Simulation summary

* La5Cu4AuAl15 (space group I4mm), (101) surface, ending in Al over Au: DFT-r2SCAN E_vac − E_F 4.08 eV
* Sc2HfP3 (space group C2/m), (010) surface plane, Sc2P2-terminated, with ScHfP2 beneath and, on the other side, ScHfP2-terminated, with ScHfP2 beneath: DFT-r2SCAN mean surface excess energy per unit area 1.71 J m⁻², tensile surface stress averaged over both faces and all in-plane directions 1.3 N/m
* CdInPSe (space group R3m), Se_P center, Δμ at the growth limit of lowest defect ΔH_f: r²SCAN+rVV10 with HSE06 band edges defect formation energy with E_F halfway between the VBM and CBM -0.28 eV
* AgC3O5N5 (space group P21/c), V_O center, Wyckoff position 4e at (0.1, 0.66, 0.47), chemical potentials fixed by the host's decomposition products: r²SCAN with HSE06 band edges (remark: Its formation energy is below zero at every Fermi level, so either the crystal takes up this defect in bulk, or a competing phase that would limit it isn't listed) E_f(q = +1, E_F = E_VBM) -1.89 eV, E_f(q = 0, E_F = E_VBM) -1.16 eV